BaCu (space group P63/mmc)
functional: r2SCAN+rVV10
shear modulus: 7.4 GPa
Young's modulus of elasticity: 19.6 GPa

BiO5Ta (space group Cc)
functional: r²SCAN
shear modulus: 66 GPa
Young's modulus of elasticity: 166 GPa

Hf2InS4 (space group Cmcm)
functional: r²SCAN
shear modulus: 35 GPa
Young's modulus of elasticity: 89 GPa

Ba2Fe2O5 (space group Cccm)
functional: r2SCAN+U
shear modulus: 55 GPa
Young's modulus of elasticity: 142 GPa

Lu8InAl7O24 (space group P-1)
functional: r²SCAN
shear modulus: 114 GPa
Young's modulus of elasticity: 290 GPa

HfZrBeGe3Se (space group P4/nmm)
functional: r²SCAN
shear modulus: 82 GPa
Young's modulus of elasticity: 201 GPa

Co2Ga4O9 (space group P-3c1)
functional: r2SCAN+U
shear modulus: 117 GPa
Young's modulus of elasticity: 304 GPa

Co3Ir2Ni (space group Pm)
functional: r²SCAN
shear modulus: 106 GPa
Young's modulus of elasticity: 278 GPa